With r²SCAN on r²SCAN+rVV10 geometries, we obtain for a vacuum-separated HfO2 (101) slab containing 8 cation planes and constructed from the non-centrosymmetric orthorhombic structure (space group Pca2_1) (ε_biaxial = +3%, 1 OH⁻(ads) on P+ and 1 H⁺(ads) on P− per cell of area 39 Å², polar axis ∥ [001]) (remark: not checked against measurements; the bare film is only metastable) a reaction energy ΔE per +/− charge pair deposited on the surfaces of the adsorbate-free slab, with H2O as reactant (negative if downhill) of -2.774 eV. Calculations on the band of the Si-O stretch of OH bonded to Si and Zn (one mode per cell) at the reacting site before the step Zn-O-H* + Hf(NMe2)4 → Zn-O-Hf(NMe2)3* + HNMe2 (earlier: ZnMe2 binds at O-H and loses Me as CH4, then H2O replaces the grafted group's Me with OH, releasing CH4) on hydroxylated (101) face of α-cristobalite SiO2 with 4.9 OH nm⁻² present as single silanols (slab model with a cell area of 1.6 nm²) with GGA-PBEsol (remark: not checked against measurements) yield an integrated IR absorption intensity per cell, polarised along the surface normal of 31 km/mol. Calculations on interstitial Ni in cubic Y2O3 [Ia-3] with DD-RSH-CAM (remark: a lower state may be missing; less sure for a partly filled d or f shell; the carriers may be the host's own; a charge may not be stable; the host's gap may be too wide; this method missed its lab check) yield a (−/2−) defect level above the top of the valence band of 6.62 eV and a (−/2−) defect level below the bottom of the conduction band of 0.46 eV. Calculations on substitutionally Cl-doped HfS2 (P-3m1, 1.04% of S sites, 3.1×10²⁰ cm⁻³) (layered bulk crystal, periodic neutral dopants, pristine r2SCAN+rVV10 cell, no SOC) with TASK on r²SCAN+rVV10 geometries (remark: not checked against measurements) yield a ΔE_V on doping (host-core aligned) of -0.029 eV, a fraction of spectral weight preserved at the valence band edge of 98 %, an atom-projected weight of Cl at the valence band edge E_V of 0.2 %, a ΔE_C on doping (host-core aligned) of -0.036 eV, a CBM spectral weight of 80 % and a proportion of the CBM wavefunction residing on Cl of 0.2 %. With RPBE//rev-vdW-DF2, we obtain for the reaction CH3CH2OH* → CH2CH2OH* + H* on Rh(111) precovered with 3.0 PF3 per nm² (1.01 nm² cell) (remark: the reactant is unbound in this method, so this means little) an activation energy from the adsorbed reactant of 0.91 eV. With r²SCAN+rVV10//rev-vdW-DF2, we obtain for Al(CH3CH(CH2)CH3)3 adsorbed on Al/Sc-terminated Al3Sc(111) precovered with 2.5 CH3CH(CH2)CH3 per nm² (periodic surface cell of 2.03 square nanometres) (remark: the same calculation in rev-vdW-DF2 missed its lab check on clean surfaces) an adsorption energy E_ads (negative = bound) of -1.25 eV and a change in E_ads with respect to the pristine surface (positive = less strongly bound) of 0.34 eV. With rev-vdW-DF2, we obtain for SiHBr2* dissociation to SiHBr* + Br* at the (110) surface of tungsten (remark: not checked against measurements) a reaction energy at infinite separation of the adsorbed species of -1.10 eV. With PBEsol on r²SCAN geometries, we obtain for K migration by the interstitial mechanism in WN [Pm-3m] (remark: not checked against measurements) a migration barrier in all three dimensions of 3.99 eV and a transition-state solution energy of K, highest saddle, vs. elemental bulk K of 9.70 eV. With optB88-vdW//rev-vdW-DF2, we obtain for dissociation of adsorbed SiH3CH3 into SiH2CH3* and H* on Si-terminated CoSi2(111) bearing 6.3 CH2CHCH2 per nm² (periodic surface cell of 1.12 square nanometres) (remark: the same calculation in rev-vdW-DF2 missed its lab check on clean surfaces' barriers; the surface itself rearranges; the search may have missed a lower arrangement of the layer; no saddle was found on the path) a proposed-path barrier height above the adsorbed initial state of 2.13 eV and a maximum energy along the proposed reaction path, relative to the gas-phase reactant of 1.67 eV. Calculations on Si on Al's site next to Ti on Al's site in wurtzite AlN [P63mc] (charge -1, spin 3/2, about C1 symmetry, nucleus: Si with 4 N at 1.68 to 1.79 Å, part of the defect, 3.21 Å from the atom with the most spin) with PBEsol on HSE06 geometries (remark: the isotropic part lacks core polarization) yield a ²⁹Si a_iso of -36.8 MHz and an axial spin-dipolar term b of the ²⁹Si A-tensor (A∥ = a_iso + 2b) of -0.67 MHz. With r²SCAN-D4/SMD//B3LYP-D4, we obtain for the aqueous cleavage of the Ge-O bond of Ge(GeH3)2(OH)-OGeH3 (a cluster model of germanium's native oxide) by HF with H3O⁺ (microsolvated by 3 additional H2O, c(preassociated etchant) = 1 mol/L, direct path without an adduct) (remark: this method missed its lab check; a lower path may exist) a Gibbs energy of activation at 25 °C taken as the largest increase from the reactants or any preceding minimum on or off the reaction path of 23.2 kJ mol⁻¹ and a log10 of the Eyring rate constant per bond (s⁻¹) at 25 °C and 1 M preassociated etchant of 8.7. With PBEsol on r²SCAN geometries, we obtain for Au substituting for N in diniobium nitride [P-31m] (lowest of the nonequivalent sites, elemental-reference or zero-vacancy-energy bounds for the rich limits, equilibrium with other compounds disregarded) (remark: not checked against measurements) a solution energy of Au under Nb-rich conditions, relative to bulk Au of 5.27 eV and a solution energy of Au under N-rich conditions, relative to bulk Au of 8.48 eV. Calculations on fluorine incorporated in place of oxygen in an amorphous oxide of In, Ga and Zn in the atomic ratio 5:1:6 (nearest neighbors of the original O atom: Zn (1.99 Å), In (2.05 Å), Zn (2.12 Å), In (2.31 Å)) with HSE06 (relaxed in HSE06) (remark: a learned potential made the glass; not checked against measurements; one site in one model) yield a Fermi level, counted upwards from the conduction band minimum, at which the ion takes two electrons and parts into a neutral O vacancy and a distant ion (charge +1) of 0.68 eV. Calculations on the step SiCl4* → SiCl3* + Cl* on Cl-precovered CsCl-type RuSi(110) (Ru/Si termination, 6.2 Cl nm⁻²) (periodic surface cell of 0.97 square nanometres) with RPBE//rev-vdW-DF2 (remark: the search may have missed a lower arrangement of the layer; DFT didn't follow the whole path) yield a saddle-point energy with respect to the gaseous reactant of 3.10 eV. Calculations on the reaction Ru(dmpd)2* → Ru(dmpd)* + dmpd* on Ru(10-15) precovered with 1.2 dmpd per nm² (1.69 nm² cell, dmpd: 2,4-dimethylpentadienyl) with harmonic transition-state theory on optB88-vdW//rev-vdW-DF2 (remark: the same calculation in rev-vdW-DF2 missed its lab check on clean surfaces' barriers; an adsorbed state may be short-lived; a lower path may have been missed; the saddle is mainly another motion than the bond's breaking; may be too fast, as any rise to the separated fragments isn't counted; DFT didn't follow the whole path) yield a log10(k_f/s⁻¹) at 200 °C of 11.5, a log10(k_f/s⁻¹) at 300 °C of 11.9 and a log10(k_f/s⁻¹) at 400 °C of 12.2. With rev-vdW-DF2, we obtain for the band of the symmetric Hf-Cl stretch of Cl bonded to Hf (one mode per cell) at the reacting site after the step O-H* + HfCl4 → O-HfCl3* + HCl on Si0.5Ge0.5(100) with OH on the Si atom and H on the Ge atom of every dimer, alternating sides along the row (slab model with a cell area of 1.2 nm²) (remark: not checked against measurements; one random arrangement of the alloy; the product may have lower forms) an integrated IR absorption intensity per cell, polarised along the surface normal of 2.7 km/mol. Calculations on Sr substituting for Si in beta-silicon nitride (charge state -2, Sr relaxed off-center, resembling an interstitial–vacancy pair) with PBEsol (partly with r²SCAN force constants) + T-matrix (remark: not checked against measurements; the defect's scattering is probably a little low; a charged defect's resonance can depend on the cell's size; this method makes the pure crystal's conductivity far too high) yield a lowest resonance frequency in phonon scattering from the phase shifts, including broad resonances of 2.6 THz. With TASK on r²SCAN+rVV10 geometries, we obtain for the TiN/o-ZrO2/TiN stack in short circuit ((001)-oriented Pca2_1 film, Ti-terminated (111) electrodes) (8 cation planes thick, rock-salt TiN strained to fit the film, abrupt single-domain model, polarization counted from cubic fluorite, with 1/2 O removed for each outermost cation at its top interface) (remark: not checked against measurements; a band edge is near the Fermi level in r2SCAN+rVV10, so carriers may spill into the film; electrons in the film probably pin an interface's barrier; such voltages were far off in lab checks, mostly with the wrong sign) a built-in voltage (Φ_Bn,top − Φ_Bn,bottom)/q at D = 0 of -0.33 V. With PBE0-D3(BJ)/SMD//B3LYP-D4, we obtain for the aqueous cleavage of the Sn-O bond of Sn(OH)2F-OSn(OH)3 (a cluster model of SnO2) by H2O2 (keeping its O-O bond) (3 further explicit waters, etchant at 1 mol/L, a path on which the metal first binds the new group) (remark: this method missed its lab check; includes the metal's uptake of water; the metal may hold too few waters; forms with a further bridge, which can be much lower, were left out) a reactant-complex free energy at 25 °C, referenced to the free reactants of -73.7 kJ mol⁻¹, a ΔG of TS1 for Sn-O bond formation at 25 °C with respect to the separate reactants of -54.1 kJ mol⁻¹, a G(first intermediate) − G(separated reactants) at 25 °C (intermediate with the bond intact and a new non-water group on the metal) of -79.4 kJ mol⁻¹, a ΔG of TS2 vs. separated reactants (H transfer, 25 °C) of -61.8 kJ mol⁻¹, a ΔG of the second intermediate vs. separated reactants (bond intact, new ligand other than H2O on the metal, 25 °C) of -83.6 kJ mol⁻¹ and a Gibbs energy ΔG at 25 °C of transition state 3 (tin–oxygen bond cleavage accompanied by hydrogen transfer) referenced to infinitely separated reactants of -38.8 kJ mol⁻¹. With transition-state theory with Eckart tunneling on PBE0-D3(BJ)//ωB97X-D3(BJ), we obtain for the abstraction reaction Cu(dmap)2 + OH -> Cu(CH3N(CH3)CHCH(CH3)O)(dmap) + H2O (gas phase) (dmap: 1-dimethylamino-2-propoxide) (remark: not checked against measurements; spin-contaminated; overstated, as the saddle lies below the reactants) a log10 k at 100 °C (high-pressure limit, k in cm³ molecule⁻¹ s⁻¹) of -11.0, a log10 k at 200 °C (high-pressure limit, k in cm³ molecule⁻¹ s⁻¹) of -11.6, a log10 k at 300 °C (high-pressure limit, k in cm³ molecule⁻¹ s⁻¹) of -11.9 and a log10 k at 400 °C (high-pressure limit, k in cm³ molecule⁻¹ s⁻¹) of -12.2. With TASK on r²SCAN geometries, we obtain for Zr-doped InGaZnO4 (R3m, 4% of In sites, 4.9×10²⁰ cm⁻³) (Ga and Zn on separate crystal planes, periodically arranged neutral dopants, cell fixed to the undoped r2SCAN one, spin-orbit interaction omitted) (remark: the same calculation in HSE06 missed its lab check) a free-carrier optical mass for light polarised along c (rigid-band host, equal electron concentration) of 0.376 m₀ and a free-carrier optical mass for light polarized perpendicular to c (rigid-band host, equal electron concentration) of 0.366 m₀. With HSE06 on r²SCAN geometries, we obtain for a Zn atom (bonded to 4 O; 3.11 Å from the defect) at an O vacancy holding one H (charge -1; as H on metal; the missing O was bonded to 4 Zn; nearest metals Zn at 1.6 Å, Zn at 1.8 Å, Zn at 2.1 Å, Zn at 2.3 Å and Zn at 3.1 Å) in amorphous Ga-Zn-O with Ga:Zn = 1:5 (remark: such values missed their lab check; a learned potential made the glass; it may ionize in a larger cell; metals trap two of the electrons, and in HSE06 such forms are almost never as stable as charge +1) a ⁶⁷Zn quadrupolar coupling constant C_Q of 23.2 MHz. Calculations on gaseous MnCp(CO)2(CNMe) (name: dicarbonyl(cyclopentadienyl)(methyl isocyanide)manganese) with G0W0@ωB97X-D3(BJ)//ωB97X-D3(BJ) (remark: not checked against measurements) yield a binding energy of occupied level 19, counted from the highest, with levels of like energy grouped of 22.5 eV, a binding energy of occupied level 20, counted from the highest, with levels of like energy grouped of 24.9 eV, a binding energy of occupied level 21, counted from the highest, with levels of like energy grouped of 27.0 eV, a binding energy of occupied level 22, counted from the highest, with levels of like energy grouped of 29.6 eV and a binding energy of occupied level 23, counted from the highest, with levels of like energy grouped of 33.3 eV. Calculations on crystalline GaAlAs2 (P-4m2) with 3.4×10²⁰ cm⁻³ of Mg impurities at 3.12% Ga-site occupancy (long-range-ordered alloy, regularly spaced neutral dopants, constrained to the pristine r2SCAN cell, no SO coupling) with TASK on r²SCAN geometries (remark: not checked against measurements) yield a hole Fermi energy (E_v − E_F) with the acceptors replaced by host atoms and their holes compensated by jellium of 0.126 eV.